DFT results

Task: estimate the r2SCAN+rVV10 result for AgPt3 (Pmmm, orthorhombic).
Answer: ΔE_f 0.0 eV/atom

Task: estimate the DFT (LDA) result for ZrReS2Te2 (P3m1, trigonal).
Answer: ΔE_f -0.6 eV/atom

Q: What does r2SCAN+rVV10 give for BiSbO4 (I4_1/a, tetragonal)?
A: The ΔE_f is -1.5 eV/atom.

Task: estimate the LAK result for NiCu4Al5 (P4/mmm, tetragonal) (remark: doubtful: it includes the strain energy of another functional's geometry).
Answer: ΔE_f -0.3 eV/atom

Task: estimate the SevenNet-l3i5 (machine-learned potential) result for tetragonal LaSeF.
Answer: ΔE_f -3.0 eV/atom

Task: estimate the DFT-PBEsol result for Ba4Ge3O10 (I4/mmm).
Answer: ΔE_f -2.3 eV/atom

Q: What does DFT (LDA) give for Co4Al3Si (P4/mmm, tetragonal) (remark: doubtful: it includes the strain energy of another functional's geometry)?
A: The ΔE_f is -0.7 eV/atom.

Q: What does PET-OMAD-S (machine-learned potential) give for CaZn4Se5 (I-4m2, tetragonal)?
A: The ΔE_f is -0.8 eV/atom.

Q: What does BEEF-vdW give for HfPdCuGe2 (I-4m2)?
A: The ΔE_f is -0.3 eV/atom.

Task: estimate the DFT-r2SCAN result for L12 AuNi3.
Answer: ΔE_f 0.1 eV/atom

Q: What does DFT-HSE06 give for Al3BP3As (Pmm2)?
A: The ΔE_f is -0.4 eV/atom.

Task: estimate the RPA@r2SCAN result for Ti2NiAg (P4/mmm, tetragonal).
Answer: ΔE_f -0.1 eV/atom

Q: What does DFT-r2SCAN give for CsRbKIrBr6 (F-43m, cubic)?
A: The ΔE_f is -1.5 eV/atom.

Task: estimate the TM result for YNbSe4 (I4_1/a, tetragonal).
Answer: ΔE_f -1.0 eV/atom

Q: What does DFT-HSE06 give for BaNi2Si (R-3m, rhombohedral)?
A: The ΔE_f is -0.4 eV/atom.

Q: What does DFT (LDA) give for OsPt5 (Cmmm) (remark: doubtful: it includes the strain energy of another functional's geometry)?
A: The ΔE_f is 0.1 eV/atom.